Fe13Si3 [Pm-3m, #221], transition: Curie by r²SCAN disordered spins => MFA Curie temperature from disordered spin configurations 1784 K